| Formula | Symmetry | System | Method | Remark | Result |
|---|---|---|---|---|---|
| InP (F-43m) with Mg on 6.25% of the In sites (1.2×10²¹ cm⁻³) | - | periodic array of neutral dopants, at the undoped r2SCAN+rVV10 lattice, no spin-orbit coupling | HSE06 on r2SCAN geometries | not checked against measurements | doped-to-undoped band velocity ratio at the Fermi surface, corrected for supercell band folding 0.95; unfolded spectral weight at the Fermi wave vector k_F 96 %; Mg contribution to the band at the Fermi level 0.7 %; pre-doping band weight on the replaced atom at E_F 1.6 % |
| cubic molybdenum | Im-3m | uniaxial tension along [100] superimposed on a constant hydrostatic pressure of 8 GPa, other stress components relaxed, stress and strain relative to the hydrostatic state | DFT-r2SCAN | - | ΔV/V_0 at 1% tensile strain 0.5 %; ΔV/V_0 at 2.5% tensile strain 1.2 %; ΔV/V_0 at 5% tensile strain 2.5 %; ΔV/V_0 at 7.5% tensile strain 3.6 %; ΔV/V_0 at 10% tensile strain 4.5 %; ΔV/V_0 at 12.5% tensile strain 5.1 % |
| amorphous InGaZnO4 | - | O atom (bonded to 1 In, 1 Ga and 1 Zn; 3.87 Å from the defect) at interstitial H (charge +1; as a hydroxyl; nearest metals Ga at 2.5 Å, Zn at 2.6 Å, Zn at 2.7 Å, In at 2.7 Å and Zn at 3.1 Å) | DFT-r2SCAN | not checked against measurements; a learned potential made the glass; without the cell's charged background, about 0.2 eV higher per unit of positive charge; with the core hole its sign may differ | ΔE_B(O 1s, initial state) with respect to the pristine-film O average -0.12 eV; initial-state oxygen 1s core-electron binding energy minus that of the same atom without the defect 0.18 eV |
| gaseous Mn(iPr-amd) | - | name: (N,N'-diisopropylacetamidinato)manganese | PBE0-D3(BJ)//ωB97X-D3(BJ) | the quintet is spin-contaminated, so the true gap may differ much | electronic energy difference E(quintet) − E(septet) 0.64 eV |
| gas-phase reaction Hf(CH3O)3Cp + Si(OH)2(OSiH3)2 → Hf(OSi(OH)(OSiH3)2)(CH3O)3 + CpH | - | second reactant: a molecular model of a geminal silanol; surface modeled: silica | PBE0-D3(BJ)//ωB97X-D3(BJ) | not checked against measurements | 298 K activation enthalpy for the singlet channel measured from the separated-reactant asymptote 10.8 kJ/mol |
| non-crystalline HfO2 carrying 6.7 OH per nm² of surface | - | C atom (bonded to 3 H and C; one of 3 alike) of intact adsorbed AlEt3, adsorbed at a surface density of 0.84 × 10¹⁴ per cm² | r2SCAN+rVV10 | one small patch, and a learned potential made the glass | distance from C to its nearest bonded H neighbour 1.09 Å; maximum bond distance r_max(C–H) 1.10 Å; r(C-C) 1.54 Å; vertical distance above the highest heavy atom of the adsorbate-free surface 0.9 Å |
| gas-phase dissociation SiHMe2Cl → SiHMeCl + CH3 | - | - | PBE0-D3(BJ)//ωB97X-D3(BJ) | not checked against measurements | 0 K bond dissociation energy 3.79 eV |
| gas-phase reaction MoH(NMe2)3 → Mo(NMe2)2 + HNMe2 | - | - | transition-state theory on ωB97M(2)//PBE0-D3(BJ) | not checked against measurements; the saddle lies below the separated products; a ground state's spin is unsure; the products need a change of spin | log10 of the first-order rate coefficient at the high-pressure limit, in s⁻¹, at 200 °C -5.6; log10 of the first-order rate coefficient at the high-pressure limit, in s⁻¹, at 300 °C -2.3; log10 of the first-order rate coefficient at the high-pressure limit, in s⁻¹, at 400 °C -0.1 |